First-principles data

* SnSiO4 (P-6m2, no. 187): DFT (r2SCAN) m_e* 0.58 m₀
* clinoenstatite (magnesium metasilicate): DFT (r2SCAN) m_e* 0.44 m₀
* Ge2TiSnO6 (P4mm, no. 99): DFT-PBEsol m_e* 0.48 m₀
* BiSbGa2Te6, sheet, +6% biaxial strain in its plane: DFT-PBE m_e* 0.19 m₀
* 6H-zinc(II) selenide, +3% [1-100] uniaxial strain, lateral dimensions fixed: DFT-PBEsol m_e* 0.09 m₀; vs experiment: unstrained ZnSe (F-43m): electron mass = 0.14 m_e (298 K)
* AgH4BiO4 (P2/m, no. 10): PBE+D3(BJ) m_e* 0.59 m₀
* Ga3InO6 (Cm, no. 8): RPBE m_e* 0.19 m₀
* KLuS2 (potassium lutetium sulfide) (R-3m, no. 166): DFT (LDA) m_e* 0.46 m₀
* MoWSe2Te2 (P-6m2, no. 187): DFT-PBE m_e* 0.65 m₀
* ZnSiN2 (zinc silicon nitride) (P3m1, no. 156): DFT-PBEsol m_e* 0.23 m₀
* AlB3N4 (P-4m2, no. 115), +3% (110) biaxial strain, out-of-plane dimension fixed: DFT (LDA) m_e* 0.48 m₀
* Sn2Mg2S3Se (Cm, no. 8): DFT (LDA) (remark: doubtful) m_e* 0.33 m₀